Zn₂SnO₄ (P₄₁₂₂):Zr_Zn 12.5%, 3.1×10²¹ cm⁻³, periodic array of neutral dopants, site beside 4 O, at the undoped r2SCAN lattice, site symmetry 1 by r2SCAN meta-GGA (remark: not checked against measurements; the host is distorted throughout the cell; another form is close in energy, and other methods may prefer it) -> Δc/c upon cell relaxation 2.311 %, lattice strain perpendicular to the c axis upon cell relaxation 0.643 %, (Δa/a)/N_dopant 3.88 Å³, theoretical bandgap variation arising from impurity-induced lattice strain alone -0.184 eV
AlN (P63mc) at a doping level of 3.0×10²¹ cm⁻³ (6.25% substitution of Al by Si), periodic array of neutral dopants, at the undoped r2SCAN lattice, site symmetry 3m by r2SCAN meta-GGA (remark: not checked against measurements; another form is close in energy, and other methods may prefer it) -> Δc/c upon cell relaxation -0.084 %, lattice strain perpendicular to the c axis upon cell relaxation 0.021 %, (Δa/a)/N_dopant -0.05 Å³, theoretical bandgap variation arising from impurity-induced lattice strain alone -0.002 eV